Simulation summary

According to DFT-PBEsol, NbVMo2Pt8 (space group Fmmm, No. 69) has an optical reflectance for 589 nm light of 62.46 %, a refractive index at 193 nm of 1.229 and a k (193 nm) of 2.211.

At the OFR2 level, Ga5N3Se3 (space group Pmm2, No. 25) shows an optical reflectance for 589 nm light of 27.25 %, a refractive index at 589 nm of 3.125, a k (589 nm) of 0.408, a refractive index at 193 nm of 2.111 and a k (193 nm) of 2.054.

At the HSE06+BSE level, pyrochlore Lu2Ge2O7 shows an optical reflectance for 589 nm light of 12.12 % and a refractive index at 589 nm of 2.068.

According to AM05, Bi substituting for Al in RuAl2 (space group I4/mmm) (1 in 18) (remark: doubtful: the moment doesn't fit the electron count, so bands are partly filled on this k-mesh) has an optical reflectance for 589 nm light of 45.55 %, a refractive index at 589 nm of 4.887, a k (589 nm) of 1.116, a refractive index at 193 nm of 1.890 and a k (193 nm) of 3.020.